Calculated properties

| formula | case | functional | remark | result |
|---|---|---|---|---|
| Ru(0001), with a quarter layer of O in hcp hollows (2×2) | MoCl5 adsorbed on a full inhibitor layer of (dimethylamino)trimethylsilane (bound by SiMe3(NMe2) → SiC3H9* + C2H6N*; 1.1 per nm²), less one molecule per cell,, 1.76 nm² cell | transition-state theory on r2SCAN+rVV10 | not checked against measurements; with estimated vibrations | Arrhenius desorption activation energy of the intact molecule at 400 °C 4.61 eV; log10 of the frequency factor for molecular desorption in s⁻¹ at 400 °C 18.8; log10 k_des (k_des in s⁻¹) for desorption of the intact molecule at 250 °C -25.6; log10 k_des (k_des in s⁻¹) for desorption of the intact molecule at 400 °C -15.7; log10 k_des (k_des in s⁻¹) for desorption of the intact molecule at 550 °C -9.5 |
| Cu2O(100) with 5.6 μ-OH/nm² (a copper native-oxide model) bearing the O-MoOF3* product of O-H* + MoOF4 → O-MoOF3* + HF | H2 adsorbed, slab cell with a surface area of 1.43 nm² | transition-state theory on r2SCAN+rVV10 | not checked against measurements; the precursor's own reaction is doubtful | Arrhenius desorption activation energy of the intact molecule at 250 °C 0.01 eV; log10 of the frequency factor for molecular desorption in s⁻¹ at 250 °C 12.7; log10 k_des (k_des in s⁻¹) for desorption of the intact molecule at 150 °C 12.6; log10 k_des (k_des in s⁻¹) for desorption of the intact molecule at 250 °C 12.6; log10 k_des (k_des in s⁻¹) for desorption of the intact molecule at 350 °C 12.6; log10 k_des (k_des in s⁻¹) for desorption of the intact molecule at 450 °C 12.6 |
| a-Si3N4 with an areal density of 4.3 per nm² for NH2 and 4.3 per nm² for NH | tricarbonyl(trimethylenemethane)ruthenium adsorbed on a full inhibitor layer of phenol (bound by phenol → C6H5O* + H*; 1.7 per nm²), slab cell with a surface area of 1.16 nm² | transition-state theory on ωB97M-V//r2SCAN+rVV10 | not checked against measurements; one patch of a glass that a learned potential made; the slab has a lower form; with estimated vibrations | Arrhenius desorption activation energy of the intact molecule at 250 °C 0.73 eV; log10 k_des (k_des in s⁻¹) for desorption of the intact molecule at 150 °C 8.8; log10 k_des (k_des in s⁻¹) for desorption of the intact molecule at 250 °C 10.5; log10 k_des (k_des in s⁻¹) for desorption of the intact molecule at 350 °C 11.6 |
| amorphous SiO2 with 4.1 OH per nm² | hydridodimethylaluminium adsorbed, 1.45 nm² cell | transition-state theory on ωB97M-V//r2SCAN+rVV10 | not checked against measurements; one patch of a glass that a learned potential made; the slab has a lower form | Arrhenius desorption activation energy of the intact molecule at 250 °C 1.17 eV; log10 k_des (k_des in s⁻¹) for desorption of the intact molecule at 150 °C 4.2; log10 k_des (k_des in s⁻¹) for desorption of the intact molecule at 250 °C 6.9; log10 k_des (k_des in s⁻¹) for desorption of the intact molecule at 350 °C 8.7; log10 k_des (k_des in s⁻¹) for desorption of the intact molecule at 450 °C 10.0 |